LaY2TaO7 in Cmcm by RPBE (remark: doubtful: it includes the strain energy of another functional's geometry) -> ΔE_mix vs. Cmcm La3TaO7 and Cmcm Y3TaO7 -30.55 meV atom⁻¹
La5YTa2O14 in #12 by DFT (PBEsol) (remark: doubtful: the cell and its end members may not have kept one structure) -> ΔE_mix vs. Cmcm La3TaO7 and Cmcm Y3TaO7 22.40 meV atom⁻¹